Calculations on TaSe₂H in R3m, #160 with r²SCAN+D3(BJ) yield a hole mass (harmonic mean over directions) of 0.957 m_e.